Computed values

## Ga₂Pd₃Mg₃ in Cmcm, (001) surface, 13.1 Å film
r2SCAN results
surface energy: 1.1 J/m2

## europium(II) hydride in Pnma, (010) surface, 3.6 Å film
PBEsol results
surface energy: 0.8 J/m2

## In₂S₂Se in C2/c, (001) surface, 14.9 Å film
HSE06 results
surface energy: 0.1 J/m2

## aluminum niobate in C2/c, (110) surface, 8.6 Å film
SevenNet-0 (machine-learned potential) results
surface energy: 1.1 J/m2

## B19′ TiNi, (001) surface, 9.3 Å film
rMS-RPBEl results
remark: doubtful: it includes the strain energy of another functional's geometry
surface energy: 1.8 J/m2

## CuAg₉ in Pmmm, (110) surface, 9.3 Å film
HSE12s results
remark: doubtful: it includes the strain energy of another functional's geometry
surface energy: 0.8 J/m2

## In₉Rh₂ in P2₁/c, (001) surface, 4.8 Å film
HSE06 results
remark: doubtful: it includes the strain energy of another functional's geometry
surface energy: 0.8 J/m2

## GaAu₂Mg in P6₃/mmc, (10-10) surface, 3.8 Å film
PBEsol results
surface energy: 1.3 J/m2